First-principles data

r²SCAN run on amorphous indium-zinc oxide (1:5 In:Zn), O atom (bonded to 2 In and 2 Zn; 3.42 Å from the defect) at an O vacancy holding one H (charge -1; as H on metal; the missing O was bonded to 4 Zn; nearest metals Zn at 1.8 Å, Zn at 1.9 Å, Zn at 2.1 Å, Zn at 2.7 Å and Zn at 3.1 Å) (remark: not checked against measurements; a learned potential made the glass; it may ionize in a larger cell; metals trap two of the electrons, and in HSE06 such forms are almost never as stable as charge +1; without the cell's charged background, about 0.2 eV higher per unit of positive charge; with the core hole its sign may differ) finished: O 1s BE shift (initial state only) vs. mean O BE of the defect-free film = 0.21 eV, O 1s binding energy shift in the initial-state approximation, relative to the same atom without the defect = -0.11 eV
optB88-vdW//rev-vdW-DF2 run on reaction RhCl(CO)2(g) + Al(CH3)3(g) → Rh(s) + Al(CH3)2Cl(g) + 2 CO(g) + CH3(g) (remark: this method missed its lab check, putting depositions too far uphill) finished: ΔEel for the reaction = 0.99 eV, reaction free energy at 200 °C with each gas at 1 bar = -0.39 eV, reaction free energy at 300 °C with each gas at 1 bar = -0.64 eV, reaction free energy at 400 °C with each gas at 1 bar = -0.90 eV